Computed values

With DFT-r2SCAN, we obtain for CrWN2 in Amm2 an energy of formation of -0.63 eV/atom.

With r²SCAN+rVV10, we obtain for Ga3Se4 in P-43m an energy of formation of -0.55 eV/atom.

Calculations on Sb2B9N9HBr3 in C2 with r²SCAN+rVV10 yield an energy of formation of -1.12 eV/atom.

With DFT-r2SCAN, we obtain for InTa3N6 in Pbca an energy of formation of -0.80 eV/atom.

With DFT-r2SCAN, we obtain for Nb4Mn2FeBe6 in R-3m an energy of formation of -0.12 eV/atom.

With r²SCAN+rVV10, we obtain for ZnBeTe2 in P-4m2 an energy of formation of -0.48 eV/atom.

With DFT-r2SCAN, we obtain for VMnSi in P-62m an energy of formation of -0.44 eV/atom.

Calculations on Cu2TaO3 in P1 with DFT-r2SCAN yield an energy of formation of -1.89 eV/atom.

Calculations on ScGa3O3 in C2/m with DFT-r2SCAN yield an energy of formation of -2.08 eV/atom.

With r²SCAN+U+rVV10, we obtain for V2O5 in Pnma an energy of formation of -2.24 eV/atom. When V2O5 (Pmmn) is measured, the formation enthalpy is -373 kcal/mol (298 K).

With DFT-r2SCAN, we obtain for Ba3IrO5 in P4/mbm an energy of formation of -2.27 eV/atom.

Calculations on CuGa2Si2 in P-3m1 with DFT-r2SCAN yield an energy of formation of 0.08 eV/atom.